Task: estimate the HSE06+D3(BJ) result for monoclinic ordered Sr₀.₅Ca₀.₅Bi₂O₄ [Cm, No. 8].
Answer: electron effective mass 0.42 m₀

Task: estimate the PBEsol result for tetragonal Cs₂SCl₄IBr [I4mm, No. 107].
Answer: lowest zone-center optical phonon frequency (negative if imaginary) 37.86 cm⁻¹, mean high-frequency relative permittivity 4.591 and long-wavelength refractive index n_∞ averaged over polarisation directions 2.143